Simulation summary

β-Lu2Si2O7, (1 1 0) facet, slab thickness = 5.3 Å by GGA-PBEsol -> electron affinity 2.90 eV
rock-salt AgCl, (0 0 1) facet, slab thickness = 22.2 Å by PBE0@PBE -> electron affinity 3.83 eV; vs experiment: AgCl (Fm-3m): electron affinity 3 eV
alpha-quartz GeO2 (space group P3221), (0001) surface, 11.4 Å film by RPBE -> electron affinity 4.33 eV
hexagonal GaS, isolated sheet, layer count 2 by r²SCAN -> electron affinity 3.79 eV
LaYO3 (space group P3m1), (11-20) surface, 7.6 Å film by r²SCAN -> electron affinity 0.96 eV
InGaSeTe (space group C2), (1 0 0) facet, slab thickness = 12.7 Å by GGA-PBE -> electron affinity 4.29 eV
InAlAsSb (space group R3m), (11-20) facet, slab thickness = 4.4 Å by GGA-PBEsol -> electron affinity 3.77 eV
Pb2SSe (space group R-3m), (11-20) surface, 4.2 Å film by revPBE -> electron affinity 2.98 eV
ordered Zr0.5Ti0.5O2 (space group C2/m), (0 0 1) facet, slab thickness = 14.5 Å by GGA-PBE -> electron affinity 4.02 eV
hexagonal Gd2O3 (space group P-3m1), (0001) surface, 17.5 Å film by GGA-PBEsol -> electron affinity 2.84 eV; vs experiment: Gd2O3 (Ia-3): electron affinity 2.5 eV
BiSbS3 (space group Cm), isolated sheet, layer count 2 by PBE+D3(BJ) -> electron affinity 5.01 eV
CsCl, (110) thin film, thickness: approx. 14 Å by LDA -> electron affinity 0.43 eV